MoVP2 (space group Imm2), on the lattice of NbVP2; PBEsol; near-Fermi-level density of states (DOS, window half-width ≈ 0.2 eV) 0.555 states/eV per atom; mean Fermi speed 3.533 10⁵ m/s